Computed values

Compound	System	Theory	Result
intermediate in the aqueous oxidation of the Ge-Si bond of GeH(SiH3)(OH)-SiH3 (a cluster model of SiGe) by H2O2 with HF	3 further explicit waters, etchant at 1 mol/L, its parts already together, multistep oxidation; at this point: with the bond whole	B3LYP-D4/C-PCM	Ge–Si distance to the leaving group 2.893 Å
first TS in the aqueous-phase, NH<sub>3</sub>-promoted hydrolysis of the Ge-Si bond of SiGe modeled as the cluster Ge(OH)<sub>3</sub>-SiH<sub>3</sub>	3 further explicit waters, etchant at 1 mol/L, associative path; at this point: Ge-O forms and H transfer	B3LYP-D4/C-PCM	Ge–Si distance to the leaving group 2.395 Å; imaginary frequency (absolute value) 759 cm^-1; d(Ge–O) of the forming bond 2.167 Å; attack angle relative to the bond to the leaving group 88 deg